Computed values

| formula | case | functional | imaginary-mode wavenumber (magnitude) [cm⁻¹] | length of the additional Si-N bond between the two reactants [Å] | bond order (Mayer) of the additional Si···N bonding interaction between the reactants | Hirshfeld fragment charge (first reactant) [e] | α minus β electron population on the first reactant's atoms |
|---|---|---|---|---|---|---|---|
| abstraction TS for SiH(CH3)3(g) + NH2(g) → Si(CH3)3(g) + NH3(g) | on the doublet potential energy surface | ωB97X-D3(BJ) | 962 | 3.07 | 0.14 | 0.09 | 0.36 |